Computed values

Crystal, Symmetry, Case, Theory, Result
CBrN, R3m, on the lattice of CIN, HSE06+D3, ⟨d_NN⟩ 1.365 Å; mean distance between the Br site and its first-shell neighbors 1.780 Å
hexagonal Sr3MnN3, "P63/m, no. 176", "+1% (0001) biaxial strain, out-of-plane dimension fixed", r²SCAN, ⟨d_NN⟩ 2.136 Å; d_min(Sr–first shell) 2.663 Å; longest Sr–X distance (X = first-shell neighbor) 2.913 Å
rhombohedral Zr2V2C3, "R3m, no. 160", at the lattice parameters of Ta2V2C3, r²SCAN, ⟨d_NN⟩ 2.081 Å; mean distance between the Zr site and its first-shell neighbors 2.252 Å
rhombohedral BiZnPTe, "R-3m, no. 166", at the lattice parameters of YZnPTe, r2SCAN+D3(BJ), ⟨d_NN⟩ 2.727 Å; average distance from the Bi site to its 6 nearest neighbors 3.022 Å
CrAu3, P63/mmc, spins 90° spiral, PBEsol, ⟨d_NN⟩ 2.819 Å
Pt8Sn, I4/mmm, "+1.6% biaxial strain in the (110) plane, other dimensions held", r²SCAN, ⟨d_NN⟩ 2.828 Å; d_min(Sn–first shell) 2.831 Å; longest Sn–X distance (X = first-shell neighbor) 2.862 Å
Sr5CaO6, C2/m, "-3% biaxial strain in the (010) plane, other dimensions held", HSE06, ⟨d_NN⟩ 2.454 Å; d_min(O–first shell) 2.405 Å; longest O–X distance (X = first-shell neighbor) 2.588 Å
rhombohedral Sn7SSe5Te, "R3m, no. 160", at the lattice parameters of Ge7SSe5Te, r²SCAN, ⟨d_NN⟩ 2.868 Å; mean distance between the Sn site and its first-shell neighbors 2.876 Å
chalcopyrite AgInSe2, -, "+1% (110) biaxial strain, out-of-plane dimension fixed", HSE06, ⟨d_NN⟩ 2.635 Å; d_min(Ag–first shell) 2.694 Å; longest Ag–X distance (X = first-shell neighbor) 2.698 Å
Al3S2, R-3m, on the lattice of Al3Se2, r²SCAN, ⟨d_NN⟩ 2.579 Å; average distance from the S site to its 6 nearest neighbors 2.683 Å
γ-TeO2, -, sheared by +2.25% between the [010] and [100] axes, HSE06, ⟨d_NN⟩ 1.863 Å; d_min(Te–first shell) 1.849 Å; longest Te–X distance (X = first-shell neighbor) 2.150 Å
monoclinic Zr2VS4Te2, "Cm, no. 8", sheared by +4.5% between the [010] and [001] axes, r2SCAN+D3(BJ), ⟨d_NN⟩ 2.538 Å; d_min(S–first shell) 2.359 Å; longest S–X distance (X = first-shell neighbor) 2.573 Å
C6H8O4, P1, "+3.6% biaxial strain in the (010) plane, other dimensions held", HSE06+D3, ⟨d_NN⟩ 1.093 Å; d_min(O–first shell) 0.972 Å; longest O–X distance (X = first-shell neighbor) 1.436 Å
gamma-MnS, P63mc, spins up-up-down-down, PBEsol, ⟨d_NN⟩ 2.397 Å
orthorhombic Au7AgCuSn3, "Imm2, no. 44", "+2.4% [010] uniaxial strain, lateral dimensions fixed", r²SCAN, ⟨d_NN⟩ 2.920 Å; d_min(Cu–first shell) 2.812 Å; longest Cu–X distance (X = first-shell neighbor) 3.021 Å
monoclinic AsTe2, "C2/m, no. 12", "-3% [100] uniaxial strain, lateral dimensions fixed", rev-vdW-DF2, ⟨d_NN⟩ 2.714 Å; d_min(Te–first shell) 2.672 Å; longest Te–X distance (X = first-shell neighbor) 2.942 Å
cubic MnAgCuAl, "F-43m, no. 216", "+2% (001) biaxial strain, out-of-plane dimension fixed", PBEsol, ⟨d_NN⟩ 2.670 Å; d_min(Ag–first shell) 2.670 Å; longest Ag–X distance (X = first-shell neighbor) 2.670 Å
Lu2ScNbO7, Cm, on the lattice of Lu2AlNbO7, r²SCAN, ⟨d_NN⟩ 1.931 Å; average distance from the Sc site to its 4 nearest neighbors 1.963 Å
trigonal Cd4S2SeTe, "P3m1, no. 156", "-3% [0001] uniaxial strain, lateral dimensions fixed", PBEsol, ⟨d_NN⟩ 2.555 Å; d_min(Cd–first shell) 2.501 Å; longest Cd–X distance (X = first-shell neighbor) 2.769 Å
orthorhombic HfTi2SiO8, "Immm, no. 71", at the lattice parameters of HfSn2SiO8, r²SCAN, ⟨d_NN⟩ 1.921 Å; average distance from the Ti site to its 6 nearest neighbors 2.018 Å
monoclinic Sn2CdO3, "P21/m, no. 11", at the lattice parameters of Sn2ZnO3, r2SCAN+rVV10, ⟨d_NN⟩ 2.123 Å; average distance from the Cd site to its 4 nearest neighbors 2.262 Å
HfZrTi2V2Ru2, P-4m2, on the lattice of HfZrTi2Mn2Ru2, PBEsol, ⟨d_NN⟩ 2.672 Å; average distance from the V site to its 8 nearest neighbors 2.678 Å
tetragonal Zr3Pt4As4, "I-42m, no. 121", at the lattice parameters of Zr3Pt4Sb4, r²SCAN, ⟨d_NN⟩ 2.685 Å; mean distance between the As site and its first-shell neighbors 2.889 Å
tetragonal Fe2ZrGe2, "I4/mmm, no. 139", at the lattice parameters of Fe2ZrSi2, PBEsol, ⟨d_NN⟩ 2.371 Å; average distance from the Ge site to its 5 nearest neighbors 2.251 Å
orthorhombic CdTiN2, "Pna21, no. 33", at the lattice parameters of ZnTiN2, r²SCAN, ⟨d_NN⟩ 1.916 Å; average distance from the Cd site to its 4 nearest neighbors 2.137 Å
FeCoPt5, R3m, "+1.5% uniaxial strain along [0001], other dimensions held", PBEsol, ⟨d_NN⟩ 2.631 Å; d_min(Co–first shell) 2.595 Å; longest Co–X distance (X = first-shell neighbor) 2.714 Å
tetragonal HfCr4Al3, "P4/mmm, no. 123", at the lattice parameters of TaCr4Al3, PBEsol, ⟨d_NN⟩ 2.605 Å; average distance from the Hf site to its 14 nearest neighbors 2.852 Å
orthorhombic AgCuAl, "Imma, no. 74", at the lattice parameters of PtCuAl, r²SCAN, ⟨d_NN⟩ 2.496 Å; average distance from the Ag site to its 16 nearest neighbors 2.877 Å
tetragonal MgSc2Rh, "P4/mmm, no. 123", at the lattice parameters of MgSc2Co, r²SCAN, ⟨d_NN⟩ 2.877 Å; average distance from the Rh site to its 8 nearest neighbors 2.772 Å
L12 Fe3Ga, "Pm-3m, no. 221", UUD spin structure, PBEsol, ⟨d_NN⟩ 2.544 Å
trigonal Eu2O2Se, "P-3m1, no. 164", at the lattice parameters of Eu2O2S, PBEsol, ⟨d_NN⟩ 2.409 Å; average distance from the Se site to its 6 nearest neighbors 2.927 Å
tetragonal Ba4Ti3O10, "I4/mmm, no. 139", at the lattice parameters of Ba4Ge3O10, r²SCAN, ⟨d_NN⟩ 2.137 Å; average distance from the Ti site to its 6 nearest neighbors 1.971 Å